DFT results

## MnFe2Co3 (space group Cmmm)
SOGGA results
electronic DOS in a window of about ±0.2 eV centered on the Fermi energy: 1.214 states/eV per atom
degree of spin polarisation around EF: -14.08 %
largest atomic spin magnetic moment: 2.534 μB

## Y5PdTe4 (space group I4/m), (110) surface plane, 13.4 Å film
DFT (PBEsol) results
electronic DOS in a window of about ±0.2 eV centered on the Fermi energy: 0.772 states/eV per atom

## DyAl3 (space group Pm-3m)
r2SCAN+SOC results
electronic DOS in a window of about ±0.2 eV centered on the Fermi energy: 1.175 states/eV per atom
largest atomic spin magnetic moment: 4.587 μB
highest atom-resolved orbital moment mL in absolute value: 0.987 μB

## Ta4Ru (space group I4/m), (110) surface plane, 10.2 Å film
MGGAC results
electronic DOS in a window of about ±0.2 eV centered on the Fermi energy: 0.932 states/eV per atom

## Ca2Ni (space group Cmcm), (001) surface plane, 6.0 Å film
DFT (r2SCAN) results
electronic DOS in a window of about ±0.2 eV centered on the Fermi energy: 0.601 states/eV per atom

## Ti2TaSi6 (space group C222)
DFT (LDA) results
electronic DOS in a window of about ±0.2 eV centered on the Fermi energy: 0.303 states/eV per atom

## PtNiO2 (space group R-3m)
N12 results
remark: not the ground state
electronic DOS in a window of about ±0.2 eV centered on the Fermi energy: 0.484 states/eV per atom
average Fermi velocity: 3.578 10⁵ m/s
degree of spin polarisation around EF: 64.74 %
largest atomic spin magnetic moment: 0.823 μB

## YCuPb (space group P63mc), (10-10) surface, 11.8 Å film
DFT (PBEsol) results
electronic DOS in a window of about ±0.2 eV centered on the Fermi energy: 0.503 states/eV per atom